crystal  space group  system  theory  remark  result
gas-phase reaction AlMe2(NiPr2) → AlMe2(NHiPr) + propene  -  -  ωB97M-V//PBE0-D3(BJ)  not checked against measurements  ΔG_rxn at 298 K and 1 bar -2 kJ mol⁻¹
nickel monosilicide  Pnma  pair of off-center substitutional O atoms on Ni sites, MnP prototype, 96 atoms in the defect-free supercell  PBEsol on rescaled r2SCAN geometries  not checked against measurements; may include binding to the vacancy beside O; the two sharing one site, which wasn't tried, may be lower; only an order of magnitude, with no vibrational entropy  log10 of the equilibrium association constant K = [XY]/([X][Y]) in dilute solution at 100 °C (pair and free-solute concentrations per host atom) 21.0; log10 of the equilibrium association constant K = [XY]/([X][Y]) in dilute solution at 400 °C (pair and free-solute concentrations per host atom) 11.9
O interstitial in low-density amorphous InGaZnO4 (5.24 g/cm³)  -  at a site where it rests at charge 0 as a peroxide ion, with O bonded to Zn at 1.96 Å, Zn at 2.10 Å, In at 2.23 Å, and O bonded to Zn at 2.01 Å, In at 2.32 Å  r2SCAN meta-GGA  a learned potential made the glass; not checked against measurements, and a related check on crystals missed; a single hole may be bound too weakly; one site in one model; a lower form exists  effective correlation energy U_eff -0.52 eV
monoclinic hafnia  P21/c  N interstitial adjacent to a substitutional Nb impurity at the Hf site, charge +1, spin 1/2, about C1 symmetry, nucleus: O with 3 Hf at 2.05 to 2.08 Å and 1 O at 2.36 Å, 3.17 Å from the atom with the most spin  HSE06 hybrid DFT  this charge is never the stable one  isotropic hyperfine parameter a for ¹⁷O -10.0 MHz; electron–nuclear dipolar coupling constant T for ¹⁷O (A∥ = A_iso + 2T) -5.90 MHz; nuclear quadrupole coupling constant of ¹⁷O -1.24 MHz; EFG asymmetry parameter η 0.75; N↑ − N↓ in the atom's Voronoi cell 0.032 electrons; spin-up minus spin-down s occupation in the atom's PAW sphere 0.001 electrons
P-site-doped BP (F-43m) with 6.7×10²⁰ O atoms per cm³ (1.56% of that sublattice)  -  regular array of uncharged dopant atoms, r2SCAN-optimized cell of the undoped host, site point group 3m, spin-orbit effects omitted  r2SCAN meta-GGA  not checked against measurements; other states lie between the host-like edges  computed doping-induced change in the separation of the host-like conduction and valence band edges 0.039 eV
zirconium monocarbide  Fm-3m  [111] tensile deformation with full transverse and shear relaxation  r2SCAN meta-GGA  -  minimum acoustic wave modulus ρv_min² (12.5% strain in tension) 75.3 GPa; minimum acoustic wave modulus ρv_min² (15% strain in tension) 53.1 GPa
adsorbate-free Si(001)-(2×1) strained biaxially by +1.5% in the surface plane  -  neutral Bi atom on Si's site, 2.44 nm² simulation cell  RPBE//r2SCAN+rVV10  r2SCAN+rVV10 missed its lab check; the reference's carrier lies at the surface, so it depends on that one's depth  sixth-layer segregation energy, referenced to the ninth layer, negative if favourable -0.13 eV
Si DB backed by three Si atoms near the Si(001)/SiO2 interface, interface model 3  -  0.8 Å into the Si from interface 2, total charge 0, reaction: Si• + HF → Si-F + H  LC-ωPBE  one path at one site in one model; the released atom ends up bonded, not free; not checked against measurements  E_IS relative to neutral DB + HF(g) 0.06 eV; energy at the top of the minimum-energy path relative to the unreacted neutral dangling bond and isolated HF 1.35 eV